Simulation summary

r2SCAN gives BaEu₄Sc [P4/mmm, No. 123] a K0 of 15 GPa. r2SCAN gives CaAgCuSi₂ [I-4m2, No. 119] an atomic volume of 17.6 Å^3/atom. PBEsol predicts that Cd₂VO₄ [C2/m, No. 12] has a GH of 35.44 GPa, an E_Hill of 97.24 GPa, a maximum phonon frequency at Γ (simulation cell) of 659.2 cm-1, a largest on-site spin moment of 0.819 Bohr magnetons, a Poisson's ratio from the Hill-averaged bulk and shear moduli of 0.372 and a longitudinal wave speed cL in a polycrystal of 5.299 km s⁻¹. PBEsol gives Ra₄S₃O [C2/m, No. 12] a K0 of 43 GPa. HSE06+D3(BJ) predicts that ScAs₃Se₄Te₂ [Cm, No. 8] (at the lattice parameters of ScSb₃Se₄Te₂) has a computed electronic band gap of 0.94 eV. MACE-MPA-0 (machine-learned potential) gives NbRu₂In [R-3m, No. 166] (at the lattice parameters of CrRu₂In) a maximum phonon frequency at Γ (simulation cell) of 254.8 cm-1. TASK predicts that LuAlCl₆ [C2, No. 5] (remark: doubtful) has an electron band mass of 1.40 mₑ. PBEsol predicts that Ni₅SiAs [P4/mmm, No. 123] (under uniaxial strain of +1% in the [001] direction) has a computed electronic band gap of 0.00 eV.